Simulation summary

When orthorhombic titanium tantalum boride Ti2TaB4 (Pmm2, no. 25) is calculated with r2SCAN, the mass per unit volume is 7.72 g cm⁻³, the energy of cohesion is 6.97 eV per atom and the N(EF) is 0.20 per eV per atom.

When monoclinic Ta3SbS6 (Cm, no. 8) is calculated with r2SCAN, the mass per unit volume is 6.98 g cm⁻³, the signed distance to the hull of all other phases (positive above) is 65 meV/atom and the energy of cohesion is 5.43 eV per atom.

When La3Ir4Ge13 (Pm-3n) is calculated with r2SCAN, the mass per unit volume is 9.20 g cm⁻³, the signed distance to the hull of all other phases (positive above) is 105 meV/atom, the energy of cohesion is 5.05 eV per atom and the N(EF) is 0.37 per eV per atom.

We ran r2SCAN+rVV10 on CaInTeI2 (P-3m1) and found that its mass per unit volume is 4.65 g cm⁻³, its signed distance to the hull of all other phases (positive above) is 7 meV/atom and its energy of cohesion is 3.33 eV per atom.

When orthorhombic Cs3BAs2 (Immm, no. 71) is calculated with r2SCAN+rVV10, the mass per unit volume is 3.98 g cm⁻³, the signed distance to the hull of all other phases (positive above) is 20 meV/atom and the energy of cohesion is 2.99 eV per atom. As measured, Cs3BAs2 (monoclinic) has a density of 3.929 g/cm³ (single crystal, X-ray density).

We ran r2SCAN on tetragonal scandium nickel phosphide ScNi2P2 (I4/mmm, no. 139) and found that its mass per unit volume is 5.77 g cm⁻³, its signed distance to the hull of all other phases (positive above) is 6 meV/atom, its energy of cohesion is 5.03 eV per atom and its N(EF) is 0.28 per eV per atom.

We ran r2SCAN on trigonal strontium copper zinc antimonide Sr3Cu2Zn2Sb4 (P-3m1, no. 164) and found that its mass per unit volume is 5.72 g cm⁻³, its signed distance to the hull of all other phases (positive above) is -2 meV/atom, its energy of cohesion is 3.12 eV per atom and its N(EF) is 0.02 per eV per atom.

We ran r2SCAN on Y3Zr2Sn3Si (P63/mcm) and found that its mass per unit volume is 6.34 g cm⁻³, its energy of cohesion is 5.02 eV per atom and its N(EF) is 0.624 per eV per atom.

We ran r2SCAN+rVV10 on rhombohedral HgInSbTe (R3m, no. 160) and found that its mass per unit volume is 6.73 g cm⁻³, its signed distance to the hull of all other phases (positive above) is 25 meV/atom, its energy of cohesion is 2.35 eV per atom and its N(EF) is 0.00 per eV per atom.

When YBe5 (P6/mmm) is calculated with r2SCAN, the mass per unit volume is 3.17 g cm⁻³, the signed distance to the hull of all other phases (positive above) is 54 meV/atom, the energy of cohesion is 3.98 eV per atom and the N(EF) is 0.26 per eV per atom.

When tetragonal lithium silver hydride Li4AgH3 (I4mm, no. 107) is calculated with vdW-DF3-opt2, the mass per unit volume is 2.82 g cm⁻³, the signed distance to the hull of all other phases (positive above) is 69 meV/atom and the N(EF) is 0.09 per eV per atom.

We ran r2SCAN on γ-ZrH and found that its mass per unit volume is 5.84 g cm⁻³, its signed distance to the hull of all other phases (positive above) is -13 meV/atom and its N(EF) is 0.44 per eV per atom.

We ran r2SCAN+rVV10 on monoclinic Li2SeI6 (C2/m, no. 12) and found that its mass per unit volume is 4.35 g cm⁻³, its signed distance to the hull of all other phases (positive above) is 94 meV/atom and its energy of cohesion is 2.13 eV per atom.

When tetragonal radium tungsten oxide RaWO4 (I41/a, no. 88) is calculated with r2SCAN, the mass per unit volume is 7.29 g cm⁻³, the signed distance to the hull of all other phases (positive above) is -83 meV/atom and the energy of cohesion is 6.29 eV per atom.

We ran r2SCAN on YThS2 (R-3m) and found that its mass per unit volume is 7.18 g cm⁻³, its signed distance to the hull of all other phases (positive above) is 14 meV/atom, its energy of cohesion is 6.13 eV per atom and its N(EF) is 0.52 per eV per atom.

We ran r2SCAN on orthorhombic MnSiP (Aea2, no. 41) and found that its mass per unit volume is 5.22 g cm⁻³, its signed distance to the hull of all other phases (positive above) is 142 meV/atom and its energy of cohesion is 3.99 eV per atom.

When RhH2 (Fm-3m) is calculated with r2SCAN, the mass per unit volume is 8.60 g cm⁻³, the signed distance to the hull of all other phases (positive above) is 23 meV/atom, the energy of cohesion is 3.36 eV per atom and the N(EF) is 0.24 per eV per atom.

We ran r2SCAN+D4 on LiCuS (Cmme) and found that its mass per unit volume is 3.40 g cm⁻³ and its signed distance to the hull of all other phases (positive above) is 53 meV/atom.

When NaNiGe (P4/nmm) is calculated with r2SCAN, the mass per unit volume is 4.66 g cm⁻³, the signed distance to the hull of all other phases (positive above) is 11 meV/atom, the energy of cohesion is 3.43 eV per atom and the N(EF) is 0.34 per eV per atom.

We ran rev-vdW-DF2 on tetragonal cesium sodium telluride CsNaTe (P4/nmm, no. 129) and found that its mass per unit volume is 3.95 g cm⁻³ and its signed distance to the hull of all other phases (positive above) is -48 meV/atom.

We ran PBE on orthorhombic technetium beryllium boride Tc2BeB (Amm2, no. 38) and found that its mass per unit volume is 8.69 g cm⁻³, its signed distance to the hull of all other phases (positive above) is 48 meV/atom, its energy of cohesion is 6.27 eV per atom and its N(EF) is 0.57 per eV per atom.

When Ag2TeI6 (P-31m) is calculated with r2SCAN+D4, the mass per unit volume is 5.55 g cm⁻³ and the signed distance to the hull of all other phases (positive above) is 3 meV/atom.

When K5V3F20 (P-1) is calculated with r2SCAN+rVV10, the mass per unit volume is 3.00 g cm⁻³, the signed distance to the hull of all other phases (positive above) is 27 meV/atom and the energy of cohesion is 4.40 eV per atom.

When KBe2(BO3)F2 (R32) is calculated with r2SCAN, the mass per unit volume is 2.44 g cm⁻³, the signed distance to the hull of all other phases (positive above) is -26 meV/atom and the energy of cohesion is 5.81 eV per atom. In the lab, it shows a density of 2.4 g/cm³ (single crystal).